Computed values

When gas-phase bond cleavage in SiClBr⁻ yielding SiCl + Br⁻ is calculated with ωB97M-V//ωB97X-D3(BJ) (remark: not checked against measurements), the energy change on dissociation at 0 K is 1.73 eV.
When a Fe interstitial (Fe_i) in 4H-SiC (#186) (4H, q = +2, without phonon-carrier scattering, n_def = 1×10²⁰ cm⁻³) is calculated with PBEsol (partly with r2SCAN force constants) + T-matrix and Boltzmann transport (remark: the same calculation in r2SCAN missed its lab check on dopants that give free carriers; the defect's scattering is probably a little low), the average phonon-defect relaxation rate 1/τ at 2 THz, force-constant change only is 0.043 ns⁻¹, the average phonon-defect relaxation rate 1/τ at 3 THz, force-constant change only is 0.22 ns⁻¹, the average phonon-defect relaxation rate 1/τ at 4 THz, force-constant change only is 0.69 ns⁻¹, the average phonon-defect relaxation rate 1/τ at 6 THz, force-constant change only is 5.0 ns⁻¹, the average phonon-defect relaxation rate 1/τ at 8 THz, force-constant change only is 67 ns⁻¹ and the average phonon-defect relaxation rate 1/τ at 12 THz, force-constant change only is 94 ns⁻¹.
When the reaction HfCp(NMe2)3 → C11H22HfN3* + H* (by C-H scission; HfCp(NMe2)3 = (cyclopentadienyl)tris(dimethylamido)hafnium) on bare W(110) (1.13 nm² cell) is calculated with rev-vdW-DF2//r2SCAN+rVV10 (remark: r2SCAN+rVV10 missed its lab check on barriers; crowded by its periodic images; the adsorbed molecule has a nearly broken bond), the activation energy from the adsorbed state is 0.82 eV.
When the reaction Pt(CH3)2(cod)* → Pt(CH3)2* + cod* on Si-terminated PtSi(011) (axes b < a < c) (cod: 1,5-cyclooctadiene) is calculated with optB88-vdW//rev-vdW-DF2 (remark: this method puts whole depositions too far uphill; a pose with a barely broken bond is lower), the energy change of the surface reaction, each species adsorbed on its own is -0.87 eV.